## polar orthorhombic Hf0.5Zr0.5O2 (space group 29) with cation-site Ba at 3.12% and compensating O vacancies on 1.56% of the O sublattice, (111) film at -2% biaxial strain, one quasi-random Zr16Hf15BaO63 cell
DFT-r2SCAN results
remark: not checked against measurements
lattice constant a: 5.239 Å
lattice constant b: 5.021 Å
lattice constant c: 5.070 Å

## β-Ga2O3 (C2/m), Sn on Ga's site, on the 4i site with 6 O neighbours at a mean 2.00 Å
DD-RSH-CAM + a hydrogenic model with r2SCAN's band mass results
remark: the host's gap may be too wide; this method missed its lab check
transition level above valence band (+1/0): 5.71 eV
transition level below conduction band (+1/0): 0.03 eV
experiment: Ga2O3 (β, C2/m): defect level below the conduction band 10 meV (for Sn, donor, activation energy)

## nickel monosilicide (NiSi) (Pnma), substrate-free layer, 1.84 nm thick, parallel to the (010) plane, 11 atomic layers, with 3.5 O atoms/nm² adsorbed in an ordered layer on the top face, 300 K, current along [100]
RPBE on rescaled r2SCAN geometries results
remark: not checked against measurements
ballistic conductance per width (Fermi level shifted by -0.2 eV): 10.1 G₀/nm
ballistic conductance per width (Fermi level shifted by -0.1 eV): 10.8 G₀/nm
ballistic conductance per width (Fermi level shifted by +0.1 eV): 12.4 G₀/nm
ballistic conductance per width (Fermi level shifted by +0.2 eV): 12.5 G₀/nm

## aluminum nitride (AlN) (P6_3mc), ordered alloy with manganese at a site fraction x = 1/8 on the aluminum sublattice, wurtzite structure, neutral Al7MnN8 cell of symmetry P3m1, in shear on (10-10) along [-12-10], other stresses relaxed
DFT-r2SCAN results
true shear stress (at 21% shear strain): 14.6 GPa
true shear stress (at 21.9% shear strain): 14.4 GPa
true shear stress (at 22.8% shear strain): 13.9 GPa
true shear stress (at 24.5% shear strain): 11.5 GPa

## copper dialuminide (CuAl2) (I4/mcm), vacancy-mediated migration of zirconium, on Al's site, paired with a vacancy of Al
DFT-r2SCAN results
remark: this method missed its lab check; an upper bound
activation energy of diffusion at a fixed vacancy concentration: 0.74 eV

## I transfer from Al(Me-amd)I* to the Al/Ni-terminated NiAl(110) surface to give Al(Me-amd)* and I*, Me-amd: N,N'-dimethylacetamidinate
r2SCAN+rVV10//rev-vdW-DF2 results
remark: this method puts whole depositions too far uphill
reaction energy (each species adsorbed separately): -0.15 eV

## SiH3N(C(CH3)(NCH(CH3)2))(CH(CH3)2) adsorbed on Ni-terminated δ-Ni2Si(100) (axes b < a < c)
rev-vdW-DF2 results
shortest bond from adsorbate N to surface Ni: 1.99 Å
shortest bond from adsorbate Si to surface Ni: 2.25 Å
shortest bond from adsorbate H to surface Ni: 1.55 Å
longest C-C bond length within the adsorbate: 1.53 Å
longest C-N bond length within the adsorbate: 1.50 Å
N-Si bond length within the adsorbate: 1.79 Å

## gas-phase reaction Al(N(CH3)2)(CH3)2 → Al(N(CH3)2)(CH3) + CH3
a collision-limit estimate on PBE0-D3(BJ) with Lindemann falloff results
remark: not checked against measurements
log10 of an upper bound on the rate constant in s⁻¹ (300 °C, in 100 Pa of N2): -12.3